Calculated properties

amorphous In-Ga-O with In:Ga = 1:1, In atom (with a share of the trapped electrons; neighbours O at 2.11, 2.19 and 2.24 Å; nearest metal Ga at 2.62 Å; 1.77 Å from the defect) at an O vacancy holding one H (charge -1; as H on metal; the missing O was bonded to 2 In and 1 Ga; nearest metals Ga at 1.5 Å, In at 1.8 Å, In at 2.3 Å, Ga at 3.0 Å and Ga at 3.3 Å) by DFT-r2SCAN (remark: not checked against measurements; a learned potential made the glass; it may ionize in a larger cell; metals trap two of the electrons, and in HSE06 such forms are almost never as stable as charge +1; without the cell's charged background, about 0.2 eV higher per unit of positive charge; with the core hole its sign may differ) -> In 1s binding energy shift without final-state effects, relative to the In average in the defect-free film 0.20 eV, initial-state indium 1s core-electron binding energy minus that of the same atom without the defect 0.34 eV
ordered Mg0.75Cd0.25Te (P-43m), point defect Li_Cd, ordered phase of the alloy, optimal growth conditions for incorporation, chemical potentials of -1.72 eV (Li) and -0.94 eV (Cd) relative to their elemental references by r2SCAN+rVV10 with HSE06 band edges + a polaron self-interaction correction (remark: not checked against measurements) -> defect formation energy of the 0 charge state for E_F at the valence band edge 1.07 eV
step HCOOH* → HCO* + OH* on the (111) surface of rhodium precovered with 1.9 (Cp) per nm², surface cell area 1.57 nm² by r2SCAN+rVV10//rev-vdW-DF2 (remark: not checked against measurements; an adsorbed state may be short-lived; the slab's lower magnetic state isn't used) -> energy of reaction with all species adsorbed separately -0.32 eV
heavily doped InP (F-43m) with 3.12% substitution of In by Hf ([Hf] = 6.1×10²⁰ cm⁻³), neutral dopant repeated periodically, cell clamped at the dopant-free r2SCAN+rVV10 lattice, SO coupling ignored by DFT-r2SCAN (remark: the same calculation in HSE06 missed its lab check; dopant states pin the Fermi level, so the carrier count is an estimate) -> Fermi level relative to the valence band maximum 1.700 eV, doping-induced increase in optical bandgap 0.660 eV
regular Si-Si bond with added 2 Cl near the interface of SiO2 on Si(001) (model 2), Si side of interface 1, d = 1.9 Å by DFT-r2SCAN (remark: one site in one model; shallow levels aren't counted; its depth differs with its charge) -> stable charge state throughout the Si band gap 0.00 e
unsupported 8-cation-layer ZrO2 (112) slab cleaved from the tetragonal P42/nmc phase, indexing cell 3.6 Å × 3.6 Å × 5.2 Å, H2O uptake of 1 per 37 Å² per side by r2SCAN+rVV10 (remark: not checked against measurements; the bare film is only metastable; it may have no barrier to the lower form; sensitive to the arrangement of H; only metastable) -> ionization potential change ΔI compared with the bare slab (bulk valence band top to vacuum level, both faces averaged) 0.58 eV
fluorinated anatase TiO2(101), with 10.3 F per nm², ligand transfer F* + AlCl(CH3)2 → CH3* + AlFCl(CH3), which hands CH3 to a top Ti atom (originally bonded to 4 O and 2 F), 1.16 nm² cell by r2SCAN+rVV10 -> zero-point energy correction to the transition-state energy, relative to the separated reactants 0.08 eV, ZPE(separated products) − ZPE(separated reactants) -0.01 eV
rutile germania, point defect Fe_Ge, charge 0, spin 1, about D2h symmetry, nucleus: O with 3 Ge at 1.87 to 1.91 Å, 3.45 Å from the atom with the most spin, mean of 4 alike by DFT-HSE06 -> smallest-magnitude principal value of the ¹⁷O hyperfine tensor -0.52 MHz, ¹⁷O principal hyperfine coupling constant (middle by magnitude) -0.75 MHz, oxygen-17 hyperfine interaction tensor eigenvalue farthest from zero -1.77 MHz, core contribution to the ¹⁷O Fermi contact term 0.07 MHz
(10-10)-oriented AlN whose outermost Al atoms each carry one NH2 and whose outermost N atoms each carry one H, Si atom (in Cl3Si; bonded to 3 Cl, and to 2 N of the surface) of the adsorbed product of the step N-H* + SiCl4 → N-SiCl3* + HCl, areal coverage of 1.08 per square nanometer by HSE06 ΔSCF on r2SCAN+rVV10 geometries (remark: its lab check passed, but had no case like this; the product may have lower forms) -> Si 2p3/2 BE (vs. E_vac of the adsorbate-free surface, one-point calibration to experiment) 106.46 eV
a bilayer of MoSiGeN4 (N-Ge-N-Mo-N-Si-N from the bottom) on WSi2N4 in AbBcBbA AcCbCcA stacking, sites lettered from the bottom, anions in capitals, strained to a common lattice by r2SCAN+rVV10 (remark: not checked against measurements) -> relative stacking energy, referenced to AbBcBbA BaAcAaB 85.20 meV per unit cell, perpendicular distance between facing atomic planes of neighbouring layers 3.416 Å, ΔV (top vacuum − bottom vacuum) 566.1 mV
HfO2 (Pca21), N on O's site next to Ta on Hf's site, in its lowest form at each charge by DFT-HSE06 (remark: the supercell may bias an open shell's anisotropy; not checked against measurements) -> formation energy change ΔE_form at the VBM for defect charge -1 and a -1.5% hydrostatic change in cell volume 32 meV, formation energy change ΔE_form at the VBM for defect charge -1 and a +1.5% hydrostatic change in cell volume -30 meV, ΔE_form (-2% biaxial strain, (001) plane, q = -1, E_F at VBM) -19 meV, ΔE_form (+2% biaxial strain, (001) plane, q = -1, E_F at VBM) -51 meV, formation energy relative to the unstrained crystal at -1% strain under [100] uniaxial stress, charge -1, Fermi energy at the valence band edge -30 meV, formation energy relative to the unstrained crystal at +1% strain under [100] uniaxial stress, charge -1, Fermi energy at the valence band edge 26 meV
rhombohedral antimony(III) telluride (R-3m), point defect Ni_Sb by DFT-HSE06 (remark: an unsure finite-size correction; spin-orbit coupling matters here, and is left out; less sure for a partly filled d or f shell; a charge may not be stable; this method missed its lab check) -> (-/2-) charge transition level above the VBM 0.47 eV, (-/2-) charge transition level below the CBM 0.00 eV
H-terminated Si(111) with one H per top-layer Si atom, etch step (*Si)SiI3 + I(g) → *Si• + SiI4(g) (I• breaking the last Si-Si back bond; once the site has reacted with 2 HI), 1.15 nm² surface cell by r2SCAN+rVV10 (remark: not checked against measurements; other bonds change too; the path was followed in a higher electronic state) -> desorption energy of the product molecule 0.43 eV
Si2N2O on Si(001), Si atom (bonded to 1 O at 1.66 Å and 3 Si at 2.41 to 2.47 Å; 1.4 Å from the defect's centre; 0.6 Å into the Si from the interface) at an O vacancy (charge 0; 0.1 Å into the Si from the interface) in a stack by r2SCAN ΔSCF on HSE06 geometries (remark: atoms' shifts narrowly missed their lab check; one small model of the interface; the frozen core made Si's shifts 12% too large in test molecules) -> Si 2p CLS vs. the same atom with the defect absent -0.57 eV
hydroxylated MgO(111), with 13.1 bridging OH per nm², reaction O-H* + ZnEt2 → O-ZnEt* + C2H6 (first ligand exchange), 0.91 nm² supercell by r2SCAN+rVV10 -> ε_HOMO of the starting slab relative to the vacuum level -3.82 eV, slab LUMO energy relative to vacuum before the reaction step -0.60 eV, Δμ_z per cell at the TS relative to the surface before reaction (z along the outward normal) -0.85 e Å
zinc-blende CdTe (F-43m), As on Te's site next to In on Cd's site, charge 0, atom: Cd with 1 As at 2.62 Å and 3 Te at 2.87 to 2.88 Å, 2.6 Å from the defect by PBEsol ΔSCF on r2SCAN geometries (remark: such values missed their lab check, which had only other elements) -> Cd 3d BE shift vs. pristine crystal -0.20 eV
(101)-oriented α-cristobalite SiO2 with a single-silanol surface concentration of 4.9 × 10¹⁴ cm⁻², C atom (in C7H9MgO3; bonded to H and 2 C; C-C 1.37 to 1.44 Å) of the adsorbed product of the step O-Mg(EtCp)* + O3 → O-Mg(EtCpO3)* (earlier: Mg(EtCp)2 binds at O-H and loses EtCp as EtCpH), areal coverage of 0.61 per square nanometer by HSE06 ΔSCF on r2SCAN+rVV10 geometries (remark: its lab check passed, but had no case like this; the product may have lower forms) -> C 1s BE (vs. E_vac of the adsorbate-free surface, one-point calibration to experiment) 290.18 eV
SiH4 on acac-precovered (3.4 nm⁻²) Si-terminated CoSi2(111), 1.49 nm² cell, acac: acetylacetonate by r2SCAN+rVV10//rev-vdW-DF2 (remark: the same calculation in rev-vdW-DF2 missed its lab check on clean surfaces; the surface itself rearranges; the layer rearranges into a lower form than its reference; the layer has a lower arrangement that the search missed; the clean surface's cell may differ in width) -> shift in adsorption energy vs. the clean surface (positive if weaker) 0.02 eV
the reaction Cu(hfac)(cod)* → Cu(cyclo[CCH2CH2CHCHCH2CH2CH])(hfac)* + H* on Al-terminated θ-CuAl2(001), cod: 1,5-cyclooctadiene, hfac: hexafluoroacetylacetonate by rev-vdW-DF2 (remark: this method missed its lab check; a lower path, on which other bonds change too, may exist; it probably has a faster way to split) -> E_TS − E(gas-phase reactant) -1.66 eV
HfZrO4 (Pc), C on O's site next to W on Hf's site, polar orthorhombic phase, Hf and Zr in alternate (001) planes, charge +1, spin 1/2, on the O site with 2 Hf and 1 Zr at a mean 2.11 Å, about C1 symmetry, nucleus: O with 1 Hf at 2.14 Å, 2 Zr at 2.17 to 2.30 Å, 1 W at 2.18 Å and 1 O at 2.44 Å, 2.59 Å from the atom with the most spin by DD-PBE0 on HSE06 geometries (remark: this charge is never the stable one) -> isotropic ¹⁷O HFCC -30.7 MHz, anisotropic ¹⁷O hyperfine coupling constant b (A∥ = a + 2b) -11.1 MHz, ¹⁷O quadrupolar coupling constant C_Q -3.50 MHz, N↑ − N↓ in the atom's Voronoi cell 0.071 electrons
c-boron nitride, S_N–O_N complex, charge 0, atom: B with 2 N at 1.51 Å, 1 B at 1.68 Å and 1 S at 1.92 Å, 1.9 Å from the defect by PBEsol ΔSCF on r2SCAN geometries (remark: such values missed their lab check, which had only other elements) -> B 1s BE shift vs. pristine crystal -1.69 eV
amorphous Ga-Zn-O with Ga:Zn = 1:5, Zn atom (bonded to 4 O; 3.40 Å from the defect) at an O vacancy (charge +2; the missing O was bonded to 4 Zn; nearest metals Zn at 2.1 Å, Zn at 2.4 Å, Zn at 2.5 Å, Zn at 2.5 Å and Zn at 3.0 Å) by DFT-r2SCAN (remark: not checked against measurements; a learned potential made the glass; without the cell's charged background, about 0.2 eV higher per unit of positive charge; with the core hole its sign may differ) -> Zn 1s binding energy shift without final-state effects, relative to the Zn average in the defect-free film -0.07 eV, initial-state zinc 1s core-electron binding energy minus that of the same atom without the defect 0.08 eV
amorphous LaAlO3 with one added In atom, E_F = (E_VBM + E_CBM)/2 by DD-PBE0 on r2SCAN geometries (remark: not checked against measurements; a learned potential made the glass) -> thermodynamically stable charge state 3 e
InGaZnO4 (P2/m), Tc on Ga's site, Ga and Zn ordered in rows, charge 0, spin 2, about Cs symmetry, nucleus: Ga with 5 O at 1.91 to 2.02 Å, 3.15 Å from the atom with the most spin by r2SCAN on HSE06 geometries -> nuclear quadrupole coupling constant (NQCC) of gallium-69 14.2 MHz, N↑ − N↓ in the atom's Voronoi cell 0.008 electrons